{"formula": "Te-site-doped 2H-MoTe₂ (P63/mmc) with an atomic ratio P/(Te + P) of 1% (2.6×10²⁰ cm⁻³)", "case": "ordered uncharged dopants in a bulk layered crystal, r2SCAN+rVV10-optimized lattice of the undoped material, spin-orbit effects ignored", "xc": "TASK on r2SCAN+rVV10 geometries", "remark": "not checked against measurements; one dopant per cell can't show mixed charge states", "number of free carriers each dopant contributes to the host bands": 0.00}